DFT results

BiTaO5 (space group Cc) was studied in r2SCAN meta-GGA, where its volumetric mass density equals 8.75 g/cc, its formation energy with respect to competing phases equals 168 meV/atom and its energy of cohesion equals 5.37 eV atom⁻¹.
CoN₂W (space group P6₃/mmc) was studied in r2SCAN meta-GGA, where its net magnetic moment μ equals 0.00 μB/atom.
Within r2SCAN+rVV10, the (001) surface of SnGeSe3 (space group C2/m) is found to have an ionization potential of 5.46 eV.
Within r2SCAN+rVV10, PbSn3S4 (space group R3) (no spin) is found to have a volumetric mass density of 5.50 g/cc and an energy of cohesion of 3.74 eV atom⁻¹.
Within r2SCAN meta-GGA, F₄IKRb₂SeZr (space group I4mm) is found to have a compression modulus of 21 GPa.
Within r2SCAN+rVV10, HfMnSc₂Se₆ (space group P3̄1c) is found to have a maximum magnetic moment on an individual atom of 4.34 μ_B, a μ_0M_s of 0.00 T and an energy of the lowest non-ferromagnetic order relative to the ferromagnetic state of -20 meV per magnetic atom.
Within AFQMC on cohesion (against r2SCAN), AlBeC₂Sc (space group P3m1) is found to have an AFQMC correction to the cohesive energy of -0.12 eV atom⁻¹.
CuI₅P (space group P2₁) was studied in HSE06+D3, where its formation energy per atom equals -0.02 eV atom⁻¹.